Simulation summary

Calculations on orthorhombic LaYO$_3$ ((001) biaxial strain, ε = +1.2%) with evGW0@PBEsol yield a calculated bandgap energy of 7.90 eV.

Calculations on orthorhombic RbNa$_2$H$_3$ (Immm, orthorhombic) (uniaxially strained by +1.5% along [001], zero transverse strain) with HSE06 hybrid DFT yield a calculated bandgap energy of 4.04 eV.